[DFT (LDA)] zinc-blende cadmium(II) selenide [F-43m]: relative energy vs. the wurtzite polymorph = -1.26 meV/atom
[DFT (LDA)] rock-salt zinc monoxide [Fm-3m] (remark: doubtful: it includes the strain energy of another functional's geometry): relative energy vs. the wurtzite polymorph = 108.0 meV/atom
[DFT-PBEsol] WC-type niobium(III) nitride (remark: doubtful: it includes the strain energy of another functional's geometry): relative energy vs. the wurtzite polymorph = -447.6 meV/atom
[GFN1-xTB (tight binding)] indium mononitride [P-6m2] (remark: doubtful: it relaxed to a cell whose proportions differ from the given one's by over 8%): relative energy vs. the wurtzite polymorph = 372.1 meV/atom